crystal  system  method  remark  frozen-atom removal energy (to take neutral H far away with every atom frozen) [eV]
p(2×2)-reconstructed Si(100) slab (initially adsorbate-free, tilted dimers) with HCl added at an areal density of 3.4 nm⁻²  recoil ejection of H from the surface, PKA: H with 1 H–Si bond to the surface, depth from topmost atom: 0.52 Å, direction: outward normal, cell: 1.18 nm², temperature: 0 K  RPBE on r2SCAN geometries  the same calculation in r2SCAN missed its lab check on differences between elements' cohesive energies  3.36